Calculations on Li2IrIn (space group F-43m, No. 216) ((110) top surface, current along [1-10], single crystal with fully diffuse surfaces) with r²SCAN + a Boltzmann size-effect model (remark: not checked against measurements; its bulk resistivity comes from a calculation that missed its lab check) yield a line resistivity at 295 K (5 nm CD, aspect ratio 1) of 28.3 μΩ-cm, a line resistivity at 295 K (10 nm CD, aspect ratio 1) of 18.2 μΩ-cm and a line resistivity at 295 K (20 nm CD, aspect ratio 1) of 12.8 μΩ-cm.
Calculations on the product-side complex on the gas-phase ligand-exchange pathway from SiBr4 + Al(CH3)3 to SiBr3CH3 + Al(CH3)2Br (singlet) with ωB97X-D3(BJ) yield a d(Si–Br) for the bond broken by the reaction of 3.96 Å, a MBO of the Si–Br bond that breaks in the reaction of 0.02, a d(Al–C) for the bond broken by the reaction of 4.01 Å, a MBO of the Al–C bond that breaks in the reaction of 0.00, a d(Si–C) for the bond formed by the reaction of 1.83 Å and a Mayer bond order of the Si–C bond formed in the reaction of 1.22.
With HSE06 + Boltzmann transport with a constant mean free path, we obtain for TiRe (space group Pm-3m, No. 221) (r2SCAN structure) (remark: the same calculation in r2SCAN missed its lab check) a Hall carrier density at 295 K from the absolute value of the average Hall coefficient of 3.55 ×10²² cm⁻³ and a Hall mobility per nm of mean free path at 295 K of 2.80 cm²/(V s).
Calculations on the reaction N-H* + MoCl5 → N-MoCl4* + HCl at a full inhibitor layer of benzoic acid (bound by PhCOOH + NH2* → C7H5O2* + NH3; 4.3 per nm²) on amorphous Si3N4 with 4.3 NH2 and 4.3 NH per 100 Å² of surface (1.16 nm² cell, gas at 10 Pa) with transition-state theory on r²SCAN+rVV10 (remark: not checked against measurements; a higher saddle may lie on the way; an unconfirmed saddle; its edge-sharing tetrahedra may be unusually reactive; one patch of a glass that a learned potential made; the by-product is still bonded; the slab has a lower form; with estimated vibrations) yield a base-10 logarithm of the per-site net rate in s⁻¹ at 250 °C, assuming no competing reactions of -19.6, a base-10 logarithm of the per-site net rate in s⁻¹ at 400 °C, assuming no competing reactions of -15.7 and a base-10 logarithm of the per-site net rate in s⁻¹ at 550 °C, assuming no competing reactions of -13.2.
With DFT (LDA), we obtain for perovskite SrTiO3 with 1 Zr for Ti in 4 formula units ((001) film at -3% biaxial strain, space group P4, pseudocubic axes a ≤ b, single domain at 0 K and fixed strain) (remark: the same calculation in r2SCAN+rVV10 missed its lab check; for one orientation of the dopants; the cell is polar, so this may be a frozen ferroelectric's response; omits the quantum motion that keeps real SrTiO3 non-polar) an avg. static dielectric constant κ of 53.9, a through-thickness static relative permittivity of 40.1, a static relative permittivity along the a axis of 60.8, a static dielectric constant along b of 60.8 and a c-axis static dielectric constant of 40.1.
With CCSD(T)//ωB97X-D3(BJ), we obtain for electron ionization of gaseous CF3OCHF2 with neutral loss of CF3O to leave CHF2⁺ and 2 free electrons (parent molecule: difluoromethyl trifluoromethyl ether) a 0 K thermochemical threshold energy of 13.22 eV.
With binary-encounter-Bethe (BEB) theory on Hartree-Fock orbitals with an ωB97M-V threshold, we obtain for gaseous CO(OH)2 (name: carbonic acid) (remark: not checked against measurements) a total ionisation cross section σ_ion for 100 eV electrons of 6.02 Å², a total ionisation cross section σ_ion for 200 eV electrons of 5.33 Å², a total ionisation cross section σ_ion for 500 eV electrons of 3.41 Å² and a total ionisation cross section σ_ion for 1000 eV electrons of 2.14 Å².
With optB88-vdW//rev-vdW-DF2, we obtain for *H2O → *OH + *H on the Al/Ir-terminated IrAl(110) facet (remark: not checked against measurements) a reaction energy with each species adsorbed separately of -0.61 eV.
With optB86b-vdW, we obtain for AA-stacked bilayer 1T-HfS2 (sites lettered from the bottom, anions in capitals) (remark: not checked against measurements) a valence-band maximum (VBM) vs. vacuum above the slab of -6.454 eV and an E_CBM w.r.t. the vacuum above the top surface of -5.345 eV.
With ωB97M-V/SMD//B3LYP-D4 with 12 explicit outer waters, we obtain for aqueous [Cu(NO3)(OH)(H2O)]⁻ (T-shaped, singlet, ligand bound by 1 O; ligand, in any protonation state: nitrate) a net intrinsic atomic orbital charge of the outer-sphere water molecules of -0.26 e.
With LAK on r²SCAN geometries, we obtain for a Zn atom (bonded to 5 O; to 4 O without the defect; 2.60 Å from the defect) at interstitial H (charge -1; as a hydroxyl; nearest metals Zn at 2.4 Å, Zn at 2.6 Å, Zn at 2.6 Å, Ga at 2.7 Å and In at 2.7 Å) in amorphous In-Ga-Zn-O (In:Ga:Zn = 1:1:4) (remark: such values missed their lab check; a learned potential made the glass; the structure isn't a minimum in HSE06; it may ionize in a larger cell; metals trap two of the electrons, and in HSE06 such forms are almost never as stable as charge +1) a ⁶⁷Zn quadrupolar coupling constant C_Q of -20.7 MHz.
With scalar-relativistic r²SCAN, we obtain for an isolated Sc⁰–Zn⁰ atom pair (lowest electronic state found) a highest occupied one-electron energy level at an internuclear separation of 1.8 Å of -3.59 eV, a highest occupied one-electron energy level at an internuclear separation of 2 Å of -3.63 eV, a highest occupied one-electron energy level at an internuclear separation of 2.2 Å of -3.69 eV, a highest occupied one-electron energy level at an internuclear separation of 2.4 Å of -3.44 eV and a highest occupied one-electron energy level at an internuclear separation of 2.6 Å of -3.22 eV.
Calculations on a Si dangling bond (backed by two N and one O) near the interface of Si2N2O on Si(001) (3.4 Å into the amorphous Si2N2O from interface 2, total charge 0, reaction: Si-H + HF → Si-F + H2) with r²SCAN+rVV10 + transition-state theory with a kT/h prefactor (remark: one path at one site in one model; the reactants have a lower arrangement; not checked against measurements) yield a log10 of the forward rate constant (s⁻¹) from the ZPE-corrected barrier at 125 °C of -3.1 and a log10 of the forward rate constant (s⁻¹) from the ZPE-corrected barrier at 400 °C of 3.7.
Calculations on gaseous TaFCl⁻ (triplet, anion of: chlorofluorotantalum) with ωB97M-V//ωB97X-D3(BJ) (remark: the singlet is spin-contaminated, so the true gap is probably about twice this; a ground state's spin is unsure) yield a S–T gap E_singlet − E_triplet (without ZPVE) of 0.32 eV.
With DFT-r2SCAN, we obtain for lithium- and tantalum-codoped wurtzite AlN, with 8.33% and 8.33% of cation sites occupied, respectively (stress-free, one quasi-random Al40Li4Ta4N48 cell) (remark: the same calculation in r2SCAN+rVV10 missed its lab check) an electromechanical coupling factor kt² of 12.8 %.
With DFT (LDA), we obtain for (Al, Cl) co-doped rutile TiO2 with 1 Al replacing Ti and 1 Cl replacing O in 8 formula units (lowest arrangement found, stress-free, space group Cm, the ideal rutile cell's axes a ≤ b) (remark: the same calculation in PBEsol on the r2SCAN+rVV10 structure missed its lab check) an ion-clamped dielectric constant in the a direction of 6.40, a relative permittivity at optical frequencies for E ∥ b of 6.40 and an electronic (ion-clamped) permittivity along c of 7.54.
Calculations on an O atom (bonded to 1 In and 3 Zn; 2.84 Å from the defect) at interstitial H (charge +1; as a hydroxyl; nearest metals Zn at 2.4 Å, Zn at 2.4 Å, Zn at 2.4 Å, In at 2.5 Å and In at 2.7 Å) in amorphous indium-zinc oxide (1:3 In:Zn) with LAK on r²SCAN geometries (remark: such values missed their lab check; a learned potential made the glass) yield an electric quadrupole coupling constant C_Q of the O-17 nucleus of 1.70 MHz.
With scalar-relativistic r²SCAN, we obtain for an isolated Na⁰–Ir⁰ atom pair (lowest electronic state found, classical scattering by the repulsive part of the potential, Ir striking Na at rest, by laboratory energy) (remark: not checked against measurements) a nuclear stopping cross section at 936 eV of 642 eV Å², a nuclear stopping cross section at 2808 eV of 1180 eV Å², a nuclear stopping cross section at 9361 eV of 2020 eV Å² and a nuclear stopping cross section at 28083 eV of 3040 eV Å².
With r²SCAN on r²SCAN+rVV10 geometries, we obtain for a surface O atom (bonded to 3 Hf, and to Hf of the adsorbate; 1.1 Å below the adsorbate-free surface's top heavy atom) beside the adsorbed product of the step O-HfI3* + H2O → O-HfI2(OH)* + HI (earlier: HfI4 binds at O-H and loses I as HI) on hydroxyl-covered monoclinic HfO2(-111) with OH densities of 2.3 nm⁻² (terminal) and 2.3 nm⁻² (bridging) (coverage 0.76 per nm²) (remark: the product may have lower forms) a ground-state Bader charge of O of -1.33 e and a Bader charge of O with the core hole (hole charge included) of -0.83 e.
Calculations on the gas-phase ion-pair formation e⁻ + BH2(OMe) → BH(OMe)⁺ + H⁻ + e⁻ with PBE0-D3(BJ)//ωB97X-D3(BJ) (remark: not checked against measurements) yield a 0 K thermochemical threshold energy of 10.15 eV.
Calculations on (0001)-oriented wurtzite Al0.67Sc0.33N between shorted (111)-oriented aluminum electrodes (8 cation planes thick, ordered alloy with zigzag chains of the rarer cation, fcc Al strained to fit the film, abrupt single-domain model, with 1/3 N added for each outermost cation at its top interface, polarized toward the top interface) with TASK on r²SCAN+rVV10 geometries (remark: not checked against measurements; an electrode reconstructed; an electrode reconstructed in the reference capacitor) yield a shift in the top-electrode electron injection barrier, referenced to the stoichiometric interface of -0.33 eV.
Calculations on W (space group Im-3m) (in shear on (110) along [1-11], other stresses relaxed) with DFT-PBEsol yield a Cauchy shear stress τ under 21% shear deformation of 17.9 GPa.
With LAK on r²SCAN geometries, we obtain for an O atom (bonded to 1 In and 2 Ga at 1.92 to 2.17 Å) in a-InGaZnO4 cooled at a rate of 270 × 10¹² K/s (defect-free, quenched sample 8) (remark: such values missed their lab check; a learned potential made the glass) an electric quadrupole coupling constant C_Q of the O-17 nucleus of 2.77 MHz.
Calculations on the [YF(H2O)7]2+ cation in aqueous media (dodecahedral, singlet) with B3LYP-D4/C-PCM with no outer waters yield a d(Y–F) of 2.106 Å, a shortest yttrium–water bond length of 2.406 Å and a max. yttrium–water bond length r(Y–Ow) of 2.467 Å.